{"compound": "c-zirconium(IV) nitride", "system": "Re-on-Zr substitution, 1 of 12 replaced", "method": "r2SCAN", "mean distance between the dopant and its 8 nearest neighbours [Å]": 2.307, "relative change in mean atomic volume [%]": 0.417}
{"compound": "Mn2CuAs2O8", "space_group": "P-1", "method": "PET-OMat-S (machine-learned potential)", "lowest Γ-point phonon frequency excluding acoustic modes (imaginary reported as negative) [cm-1]": 68.99}
{"compound": "Sr3Al2O6", "space_group": "I4/mmm", "system": "P substituting for O (next to 2 Al), 1 in 24", "method": "HSE06", "length of lattice vector a [Å]": 3.795, "cell parameter along the c axis [Å]": 20.47, "mean distance between the dopant and its 2 nearest neighbours [Å]": 2.240, "relative change in mean atomic volume [%]": 4.309}
{"compound": "In3Ga4P4As3", "space_group": "R3m", "system": "neutral In-on-As antisite (next to 1 Ga and 3 In), 42-atom cell, from the pure elements", "method": "LDA", "remark": "doubtful: it includes the strain energy of another functional's geometry", "energy of formation [eV]": 1.9}
{"compound": "Ba2Au4In3Sb", "space_group": "P-4m2", "system": "neutral vacant Ba site, 30-atom cell, chemical potentials of the pure elements", "method": "HSE06", "remark": "doubtful: it includes the strain energy of another functional's geometry", "energy of formation [eV]": 3.1}
{"compound": "Mg3Cd2HgS6", "space_group": "Cm", "system": "Au-on-Cd substitution (site 2 of 2), 1 of 6 replaced", "method": "r2SCAN", "total spin moment ms of the cell [Bohr magnetons]": 1, "maximum local spin moment [Bohr magnetons]": 0.258}
{"compound": "Sn2SSe", "space_group": "Pmc21", "system": "sheet, 3 layers", "method": "rev-vdW-DF2", "remark": "doubtful", "electron affinity [eV]": 3.9}
{"compound": "Ba2As", "space_group": "Fm-3m", "system": "(110) surface, 13.6 Å film", "method": "HSE06", "electron work function [eV]": 2.4}